Calculated properties

solid Sc(thd)3, type: molecular crystal, space group: C2/c, Z (primitive): 4, model: ordered (actual crystal disordered) by rev-vdW-DF2 -> density 1.075 g/cm³, lattice constant along the unique axis 17.334 Å, lowest optical phonon wavenumber at Γ 18 cm-1
HfO2 (polar orthorhombic, Pca2_1) co-doped with La on 3.12% and Y on 3.12% of cation sites, with charge-compensating vacancies on 1.56% of the O sublattice, fully relaxed, single Hf30LaYO63 SQS by r2SCAN+rVV10 -> density 10.194 g/cm³, effective polar phonon frequency 303 cm-1
aluminium (Al) [Fm-3m], Pt randomly substituted for Al, defect-to-lattice-site ratio 12.0:100 by PBEsol -> density 5.03 g/cm³, volume change from the perfect crystal with as many sites (uncertain by 0.5 points or more) -3.9 %
tetragonal P42/nmc Hf0.5Zr0.5O2 with Y substituting 3.12% of the cation sites and F substituting 1.56% of the anion sites, fully relaxed, single Zr16Hf15YO63F SQS by r2SCAN+rVV10 -> density 8.144 g/cm³, effective polar phonon frequency 172 cm-1
solid Mg2(C8H17N2)4 (C8H17N2 has SMILES CC[N-]C(C)=NC(C)(C)C), type: molecular crystal, space group: P21/c, Z (primitive): 4, model: ordered (actual crystal disordered) by rev-vdW-DF2 -> density 1.108 g/cm³, lattice constant along the unique axis 16.475 Å
molybdenum (Mo) [Im-3m], Ge randomly substituted for Mo, defect-to-lattice-site ratio 12.0:100 by PBEsol -> density 10.2 g/cm³, volume change from the perfect crystal with as many sites (uncertain by 0.5 points or more) -0.7 %
iridium (Ir) [Fm-3m], Rh randomly substituted for Ir, defect-to-lattice-site ratio 25.0:100 by PBEsol -> density 20.3 g/cm³, volume change from the perfect crystal with as many sites (uncertain by 0.5 points or more) -1.2 %
polar orthorhombic (Pca21) HfO2 with Sr on 3.12% of the cation sites and Nb on 6.25% of the cation sites, stress-free, one quasi-random Hf29Nb2SrO64 cell by r2SCAN+rVV10 -> density 10.089 g/cm³, effective polar phonon frequency 303 cm-1
tetragonal (P42/nmc) Hf0.75Zr0.25O2 doped with 6.25 at.% Ti (cation basis), fully relaxed, single Hf23Zr7Ti2O64 SQS by r2SCAN+rVV10 (remark: the tetragonal cell is distorted, and is tetragonal only on average) -> density 9.183 g/cm³
HfO2 (polar orthorhombic, No. 29) doped with Gd on 12.5% of cation sites and F on 6.25% of anion sites, fully relaxed, single Hf28Gd4O60F4 SQS by r2SCAN+rVV10 -> density 10.118 g/cm³, effective polar phonon frequency 298 cm-1
solid Fe(C9H15O2)3 (C9H15O2 has SMILES CCCCC(C(C)=O)=C(C)[O-]), molecular crystal, P-1 symmetry, primitive-cell Z = 2, hypothetical structure with the Co analogue as template by rev-vdW-DF2 -> density 1.270 g/cm³